DFT results

We ran HSE06 ΔSCF on an In atom (bonded to 5 O at 2.02 to 2.34 Å; 3.7 Å from the defect's centre; 1.3 Å into the amorphous InGaZnO4 from the interface) at N on O's site with added H (charge +4; spin moment 2 μB; 2.6 Å into the amorphous InGaZnO4 from the interface) in a stack of model 2 of an amorphous SiO₂ film on amorphous InGaZnO₄ (remark: atoms' shifts narrowly missed their lab check; one small model of the interface; the mean of any spin-split line; includes a wider rearrangement of the stack) and found that its core-level In 3d binding-energy shift (relative to the same atom without the defect) is 1.48 eV.
When a zirconium-on-silicon antisite in ZrSi (zirconium monosilicide) (space group Cmcm) is calculated with RPBE + defect scattering theory (remark: not checked against measurements), the residual resistivity in the dilute limit (averaged over directions) is 77.7 μΩ cm per at.%.
When the second saddle point along the reaction coordinate for Ge–Sn cleavage by HF₂⁻ in water (GeSn modeled as a Ge(OH)₃-SnH₃ cluster) (3 further explicit waters, etchant at 1 mol/L, associative path; at this point: Ge-Sn breaks) is calculated with B3LYP-D4/C-PCM, the Ge-Sn distance (bond to the leaving group) is 3.781 Å and the magnitude of the imaginary frequency is 42 cm-1.
We ran r2SCAN on a Zn atom (bonded to 5 O; to 4 O without the defect; 3.95 Å from the defect) at an O vacancy holding one H (charge -1; as H on metal; the missing O was bonded to 3 In and 1 Ga; nearest metals Ga at 2.0 Å, In at 2.2 Å, In at 2.3 Å, In at 2.7 Å and In at 3.0 Å) in a-InGaZnO₄ at a low density of 5.53 g/cm³ (remark: such values missed their lab check; a learned potential made the glass; metals trap two of the electrons, and in HSE06 such forms are almost never as stable as charge +1; the sign means little, as η is near 1) and found that its quadrupole coupling C_Q of ⁶⁷Zn is 24.1 MHz and its field-gradient asymmetry η is 0.92.
When the gas-phase reaction e + B(NH₃) → NH₃⁺ + B + 2e is calculated with PBE0-D3(BJ)//ωB97X-D3(BJ) (remark: not checked against measurements; the neutral has a lower form), the thermochemical threshold energy at 0 K is 10.76 eV.
We ran transition-state theory on r²SCAN+rVV10 (no better than guessing on published processes) on the initial uptake of tetrakis(dimethylamido)zirconium after the inhibitor butanethiol (100 Pa; a layer with a one-molecule gap in each cell wherever it stays) on Cu(111) (clean) vs. a-SiO₂ (4.1 OH nm⁻²) (precursor at 10 Pa) (remark: this method missed its lab check on sticking probabilities; first steps on ideal surfaces, not a film's selectivity; one patch of a glass that a learned potential made; the slab has a lower form; this approach missed its lab check on selectivity; uptake on SiO2 may be too high) and found that its log10 of the uptake rate on Cu(111) over that on SiO2 (150 °C) is -33.8 and its log10 of the uptake rate on Cu(111) over that on SiO2 (250 °C) is -28.9.
When iridium replacing hafnium in monoclinic hafnium oxide (net spin 1 μB at charge -2 and 0 μB at charge -3) is calculated with r2SCAN (remark: one charge is never the lowest (negative U); the host also self-traps holes; such values missed their lab check), the emission width at 0 K (hole capture at charge -3) is 0.46 eV.
When the etch step (*Si)GeH(OH)2 + HF(g) + H2O(g) → *SiH + GeHF(OH)2(g) + H2O(g) (HF breaking the last Ge-Si back bond, with H2O as the proton's relay) on Si(111), with one H on each top Si atom (1.15 nm² cell) is calculated with transition-state theory on HSE06-D3(BJ)//r²SCAN+rVV10 with a ωB97M-V cluster correction (remark: r2SCAN+rVV10 missed its lab check on barriers), the log10 of the rate constant of crossing the barrier in s⁻¹ (from the adsorbed state, 25 °C) is -20.8, the log10 of the rate constant of crossing the barrier in s⁻¹ (from the adsorbed state, 250 °C) is -6.3 and the log10 of the rate constant of crossing the barrier in s⁻¹ (from the adsorbed state, 600 °C) is 1.3.
When GaMe3 adsorbed on amorphous SiO2 with 4.1 F per nm² (coverage 0.69 per nm², intact) is calculated with r²SCAN+rVV10 (remark: one small patch, and a learned potential made the glass; the surface is metastable, as it has a lower form), the shortest nonbonded distance from adsorbate Ga to surface O is 2.90 Å.
We ran rev-vdW-DF2 on Cr on Mo's site beside a vacancy of Te in free-standing monolayer 2H-MoTe2 (remark: not checked against measurements) and found that its binding energy (positive if they attract) (between neutral defects) is 0.06 eV.
We ran RPBE on one adsorbed Ni atom on an Mo(110) substrate (unreacted with the surface) (remark: the same calculation in r2SCAN+rVV10 missed its lab check) and found that its binding energy against the free atom (positive if bound) is 4.10 eV.
We ran r2SCAN on an In atom (bonded to 5 O; 3.75 Å from the defect) at interstitial H (charge -1; as a hydroxyl; nearest metals Zn at 2.4 Å, Zn at 2.4 Å, Zn at 2.6 Å, In at 2.6 Å and In at 2.7 Å) in In-Ga-Zn oxide (amorphous, 3:1:2 metal atomic ratio) (remark: not checked against measurements; a learned potential made the glass; it may ionize in a larger cell; metals trap two of the electrons, and in HSE06 such forms are almost never as stable as charge +1; without the cell's charged background, about 0.2 eV higher per unit of positive charge; with the core hole its sign may differ) and found that its initial-state In 1s binding-energy shift (relative to its element's mean in the defect-free film) is 0.12 eV and its initial-state In 1s binding-energy shift (relative to the same atom without the defect) is -0.13 eV.
We ran B2GP-PLYP-D3(BJ)//ωB97X-D3(BJ) on the gas-phase dissociative electron attachment e⁻ + Mo(O)HCl → MoOCl + H⁻ (remark: not checked against measurements) and found that its thermochemical threshold energy at 0 K is 2.37 eV.
When Cd on Ga's site at the intrinsic stacking fault on (111) in GaN (space group F-43m) (charge -1) is calculated with HSE06 on r²SCAN geometries (remark: not checked against measurements), the segregation energy (on the site nearest the fault plane, negative if bound, from the side of the polar fault on which the guest's energy is lower) is 0.108 eV and the segregation energy (on the lowest site near the fault, negative if bound, from the side of the polar fault on which the guest's energy is lower) is -0.017 eV.
We ran r²SCAN on r²SCAN+rVV10 geometries on a C atom (in a molecule with no bond to the surface; bonded to O and 2 C; one of 2 alike) of intact adsorbed hexafluoroacetylacetone (enol) on (0001)-oriented α-Al₂O₃ with its surface hydroxylated to 15.3 bridging OH per nm² (coverage 0.73 per nm²) (remark: at best metastable, as a reacted form is lower) and found that its range of the initial-state C 1s shifts over the like atoms (highest less lowest) is 0.07 eV.
When SiH₃Br* → SiH₂Br* + H* on the Si-terminated tetragonal MoSi₂(112) surface is calculated with harmonic transition-state theory on RPBE//rev-vdW-DF2, the log10 of the backward rate constant in s⁻¹ (300 °C, per site at unit coverages) is -1.7 and the log10 of the reaction probability per collision from the gas (300 °C) is -9.5.
When wz-ZnO:Li,Ga with 8.33% Li and 8.33% Ga as percentages of all cation sites (stress-free, one quasi-random Zn40Li4Ga4O48 cell) is calculated with r²SCAN+rVV10, the volume per cation site is 23.12 Å³, the c/a ratio is 1.604 and the mean internal parameter u is 0.3821.
When CsCl-type IrAl(110) roughened by a compact island of about half a monolayer of its own atoms (101 Å² surface cell) is calculated with r²SCAN + Boltzmann transport (remark: this method missed its lab check on pure metals; a wider cell would probably scatter more), the diffuseness 1 - p of electron scattering (share of drift momentum lost, 0 if specular) is 0.450, the added resistivity times thickness per surface of a thick film (averaged over current directions) is 19.54 μΩ cm nm, the added resistivity times thickness per surface of a thick film (current along [001]) is 17.45 μΩ cm nm and the added resistivity times thickness per surface of a thick film (current along [1-10]) is 21.53 μΩ cm nm.
We ran B3LYP-D4/C-PCM on the transition state in the aqueous cleavage of the Hf-O bond of Hf(OH)3-OTi(OH)3 (a cluster model of doped or mixed HfO2) by water (3 further explicit waters, in pure water, hydrolysis; at this point: Hf-O breaks) and found that its Hf-O distance (bond to the leaving group) is 3.197 Å and its magnitude of the imaginary frequency is 102 cm-1.
When Al at the Σ11 (332)[1-10] symmetric tilt grain boundary in fcc Cu (substituting for Cu, 3.34 solute atoms per nm²) is calculated with r²SCAN + Landauer transport (remark: this method missed its lab check on pure metals' clean boundaries; may not be converged), the specific resistance added to the clean boundary's is 0.033 fΩ m², the specific resistance is 0.215 fΩ m², the mean electron reflection probability is 19.4 % and the Landauer conductance per area is 0.9042 ×10¹⁵ S/m².
When La-doped tetragonal (P42/nmc) Hf₀.₅Zr₀.₅O₂ with La on 18.8% of cation sites and compensating vacancies on 4.69% of O sites (stress-free, one quasi-random Hf13Zr13La6O61 cell) is calculated with PBEsol (remark: the same calculation in r2SCAN+rVV10 missed its lab check; the polar phase is strongly distorted; the tetragonal cell is distorted, and is tetragonal only on average; nearer to cubic than to tetragonal), the energy relative to the polar Pca21 phase is -69.5 meV per formula unit.
When rutile TiO₂ with 2 Ti replaced by B and 1 oxygen vacancy in a supercell of 8 formula units (lowest arrangement found, stress-free, space group P1, the ideal rutile cell's axes a ≤ b) is calculated with r²SCAN+rVV10 (remark: not checked against measurements; the rutile cell is probably only metastable; the cell is polar, so this may be a frozen ferroelectric's response; undoped rutile TiO2 comes out much too soft; includes local shifts around the defects), the ionic polarization from formal charges is 45.0 μC/cm².
When the reaction cyclo[CCHCHCHCH]* → CHCHCHCCH* on Si-terminated MnP-type RhSi(011) (axes b < a < c) is calculated with optB88-vdW//rev-vdW-DF2 (remark: the same calculation in rev-vdW-DF2 missed its lab check), the activation barrier from the adsorbed reactant is 1.42 eV.
When the reaction Hf(NMe2)4 → Hf(NMe2)3* + NMe2* (Hf(NMe2)4 = tetrakis(dimethylamido)hafnium) at a full inhibitor layer of chlorotrimethylsilane (bound by SiMe3Cl → SiC3H9* + Cl*; 2.0 per nm²) on clean (110) facet of W (1.48 nm² cell, gas at 10 Pa) is calculated with transition-state theory on r²SCAN+rVV10 (remark: not checked against measurements; from a constrained structure, not a true saddle; the inhibitors move aside, over an unknown barrier; with estimated vibrations), the log10 of the prefactor of the reaction from the adsorbed state in s⁻¹ (250 °C) is 8.2 and the log10 of the rate constant of the reaction from the adsorbed state in s⁻¹ (250 °C) is 1.1.
When the gas-phase dissociative ionization e⁻ + Mg(OH)(OEt) → Mg(OH) + OEt⁺ (rearranged) + 2 e⁻ is calculated with CCSD(T)//ωB97X-D3(BJ) (remark: not checked against measurements), the thermochemical threshold energy at 0 K is 10.47 eV.
We ran CCSD(T) with measured sublimation enthalpies on ruthenium deposition via RuCl₄(g) + 2 H₂(g) → Ru(s) + 4 HCl(g) and found that its reaction enthalpy at 298 K is -2.94 eV.
When the reaction Si-O + H2 → Si-H + H-O of one molecule with one Si-O bond in carbon-doped oxide (SiCOH) with one CH3 per Si (amorphous Si₂₂C₂₂O₃₃H₆₆ model) (at one 1.63 Å bond picked as typical, with the attacked Si bonded to 3 O and 1 C, and the leaving O to 2 Si at an angle of 148° to the bond, in the product) is calculated with r²SCAN+rVV10 (remark: the glass is a bond-switching model), the Bader charge of the attacked Si is 3.02 e, the Bader charge of the leaving O is -1.45 e, the Bader charge of the molecule's attacking H is -0.67 e and the Bader charge of the transferred H is 0.63 e.
When the reaction PH2C(CH3)3(g) → PHC(CH3)3* + H* (dissociative adsorption; PHC(CH3)3 goes to the In atom and H to the P atom) at two top atoms that surface each other across a trough (bare In and bare P) on bare InP(110) (1.47 nm² cell) is calculated with r²SCAN+rVV10, the P-In distance at the transition state (a bond that the reaction forms) is 2.58 Å, the H-P distance at the transition state (a bond that the reaction forms) is 1.58 Å, the P-H distance at the transition state (a bond that the reaction breaks) is 1.98 Å and the lower bound on the transition state's imaginary frequency is 289 cm-1.
We ran transition-state theory with Eckart tunneling on ωB97M-V//ωB97X-D3(BJ) on the gas-phase reaction MoCl5 + Si(OH)(CH3)(OSiH3)2 → Mo(OSi(CH3)(OSiH3)2)Cl4 + HCl (second reactant: a molecular model of a silanol beside a methyl; surface modeled: a low-k organosilicate) (remark: not checked against measurements; overstated, as the saddle lies below the reactants) and found that its log10 of the reaction probability per collision (100 °C, high-pressure limit) is -6.7, its log10 of the reaction probability per collision (200 °C, high-pressure limit) is -6.9, its log10 of the reaction probability per collision (300 °C, high-pressure limit) is -7.0 and its log10 of the reaction probability per collision (400 °C, high-pressure limit) is -7.1.
We ran r²SCAN+rVV10 on brookite TiO₂(100) (Pbca, free-standing slab, 6 cation layers) (indexed on a 9.2 × 5.4 × 5.1 Å cell, with 3 H2O taken up on each face per 28 Å² cell) (remark: not checked against measurements) and found that its mean cation Bader charge in cation layer 1 (counted from the surface, mean of both faces) is 2.31 e, its mean cation Bader charge in cation layer 2 (counted from the surface, mean of both faces) is 2.36 e and its mean cation Bader charge in cation layer 3 (counted from the surface, mean of both faces) is 2.35 e.
We ran DD-r²SCAN on interstitial Ge in zinc-blende SiGe (space group F-43m) (an ordered alloy, in its lowest form at each charge) (remark: the same atoms are lower as another defect; not checked against measurements) and found that its transition level above valence band (+2/0) is 0.45 eV, its pressure coefficient of the transition level's height above the valence band (+2/0) is -6 meV/GPa and its pressure coefficient of the transition level's depth below the conduction band (+2/0) is -11 meV/GPa.
We ran r²SCAN+rVV10//rev-vdW-DF2 on CCHCHCHC(a) → CCHCCHC(a) + H(a) on the Ni(111) facet (remark: the same calculation in rev-vdW-DF2 missed its lab check) and found that its activation barrier from the adsorbed reactant is 1.12 eV.